Co2Ni5Al [I4/mmm]
functional: r2SCAN
ρ: 8.43 g/cm^3
E_hull (compound itself excluded from the hull): 33 meV/atom
E_coh: 4.73 eV per atom
D(EF): 0.84 per eV per atom

BaCaSn2 [P2_1/m]
functional: r2SCAN
ρ: 4.92 g/cm^3
E_hull (compound itself excluded from the hull): 23 meV/atom
E_coh: 3.44 eV per atom
D(EF): 0.39 per eV per atom